DFT results

r2SCAN gives gadolinium incorporated on the boron sublattice in c-BP a unpaired electrons outside 4f shells (charge +1) of 1 and a unpaired electrons outside 4f shells (charge 0) of 0.0.